At the ωB97M-V/SMD//B3LYP-D4 level, Si-O bond breaking by the HF/H$_{3}$O⁺ pair in the water-solvated Si(CH$_{3}$)(OH)$_{2}$-OSiH$_{3}$ cluster model of a low-dielectric-constant organosilicate (associative reaction path, 1 M etchant as a preformed complex, 3 added explicit waters) (remark: this method missed its lab check) shows a Gibbs energy change ΔG for forming the prereaction complex from the separated reactants at 25 °C of 26.6 kJ/mol, a Gibbs free energy of the first transition state (Si-F bond formation and 3 H transfers) relative to the separated reactants at 25 °C of 62.9 kJ/mol, a ΔG of the first intermediate (adduct) vs. separated reactants at 25 °C of 21.7 kJ/mol, a Gibbs free energy change from the isolated reactants to the second transition state (hydrogen transfer) at 25 °C of 49.2 kJ/mol, a G$_{rel}$ of intermediate 2 (adduct, 25 °C, reference: reactants at infinite separation) of 45.9 kJ/mol and a relative Gibbs energy of the post-reaction complex (25 °C, separated reactants as zero) of 5.7 kJ/mol.
According to RPBE on r2SCAN geometries, an Ru atom dissolved interstitially in amorphous W$_{2}$C (relaxed from the largest voids, site-averaged) (remark: the same calculation in r2SCAN missed its lab check; a learned potential made the glass; the glass settled further at some sites; single hops understate the barrier to diffusion) has a minimum migration energy for one hop of 1.86 eV and a solution energy at the saddle point of the lowest-barrier hop, relative to bulk Ru of 2.43 eV.
At the PBE0-D3(BJ)//ωB97X-D3(BJ) level, the gas-phase ion-pair formation e⁻ + MgCp(NHMe) → Mg(NHMe)⁺ + Cp⁻ + e⁻ (remark: not checked against measurements) shows a thermodynamic energy threshold E$_{thr}$ at 0 K of 8.82 eV.
According to r2SCAN molecular dynamics, one impact of a neutral 25 eV Ar atom on rearranged amorphous Si$_{3}$N$_{4}$ with NH$_{2}$ and NH groups (incident along the normal, on a line that passes 1.12 Å from N 4.2 Å below the top and 0.41 Å from Si 5.2 Å below the top, slab at 0 K) (remark: the total energy wasn't well conserved; one trajectory, not a mean; a learned potential made the glass) has a kinetic energy of the atoms remaining in or on the target in the last MD frame (301 fs) of 4.57 eV, a rise in the system's potential energy when the run ends at 301 fs of 5.32 eV and a dissipated energy E$_{diss}$ from damping that mimics the surrounding solid (end of run, 301 fs) of 12.39 eV.